Simulation summary

crystal, space group, functional, result
trigonal LaSc₂NO₂, "P3̄m1, No. 164", HSE06 hybrid DFT, bulk modulus B_0 170 GPa
orthorhombic ordered YMn₂Sn₀.₅Si₁.₅, "Amm2, No. 38", DFT (PBEsol), mixing enthalpy with respect to I4/mmm YMn₂Si₂ and I4/mmm YMn₂Sn₂ 27.02 meV per atom; ν (Hill average) 0.298; polycrystalline longitudinal sound velocity 5.782 km/s; transverse sound velocity v_t of the polycrystalline aggregate 3.099 km/s; Debye temperature Θ_D from the average sound velocity 406.7 K